Simulation summary

Compound  Symmetry  System  Method  Result
Pb4Cd2TeSe5  C2  -  HSE06  electron effective mass 0.16 mₑ
LaPd2Ga  P63/mmc  -  PBEsol  density of electronic states g(E) within roughly 0.2 eV on either side of the Fermi level 0.515 states/eV per atom
Si2CN4  Pc  substitutional niobium impurity at the silicon site, 1 of 8 replaced  r2SCAN  cell parameter a 7.266 Å; lattice constant b 5.544 Å; unit-cell edge length c 4.941 Å; ⟨dNN⟩ (dopant site, 4-fold coordination) 1.982 Å; per-atom volume change ΔV/V0 2.862 %
CuBSe2  Pna2_1  -  PBEsol  computed max. energy gap near EF 1.577 eV; computed highest occupied to lowest unoccupied eigenvalue gap 1.577 eV